Simulation summary

Ru2RhAg in Pmmm | PET-OMAD-S (machine-learned potential) | formation energy from the elements 0.41 eV/atom
InBiCl6 in P312 | r²SCAN+D3(BJ) | formation energy from the elements -1.32 eV/atom
Ca2ScC3 in Immm | DFT-PBEsol | formation energy from the elements 0.20 eV/atom
TiV2Si2C5 in P3m1 | r²SCAN-L | formation energy from the elements -0.13 eV/atom
Sc3AlN in Pm-3m | DFT-r2SCAN | formation energy from the elements -1.22 eV/atom
W3Rh in Fm-3m | DFT-PBEsol | formation energy from the elements 0.24 eV/atom
Zn6TaV3O16 in Cm | DFT-PBEsol | formation energy from the elements -2.01 eV/atom
Be2CdS2Se in Cmc21 | DFT-r2SCAN | formation energy from the elements -1.01 eV/atom
Nb4B2SnGe in P-6m2 | r²SCAN-L | formation energy from the elements -0.48 eV/atom
Sn5Si3 in Amm2 | N12 | formation energy from the elements 0.17 eV/atom
Ag2GeSSe2 in Imm2 | optB88-vdW (remark: doubtful: it includes the strain energy of another functional's geometry) | formation energy from the elements -0.18 eV/atom
Be4Te3O in P-43m | OFR2 | formation energy from the elements -0.63 eV/atom
TlCu2InCl6 in R-3 | DFT (LDA) | formation energy from the elements -0.93 eV/atom
HfNi2Si2 in I4/mmm | SCAN (remark: doubtful: it includes the strain energy of another functional's geometry) | formation energy from the elements -0.78 eV/atom
Sc3VP4 in P3m1 | DFT-PBEsol | formation energy from the elements -1.27 eV/atom
Sr6In2GaSi3 in C2 | DFT-PBEsol | formation energy from the elements -0.46 eV/atom